DFT results

SiO₂ [P2₁/c], biaxially strained by +1.5% in the (100) plane / DFT (PBEsol) / energy relative to the unstrained structure -0.404 meV atom⁻¹ / mean biaxial stress (tension positive) 0.666 GPa
fluorite-type PtSn₂, biaxially strained by -2.4% in the (110) plane / WC / average DOS within approximately ±0.2 eV of the Fermi level 0.355 states/eV per atom / mean Fermi velocity ⟨vF⟩ 8.467 10⁵ m/s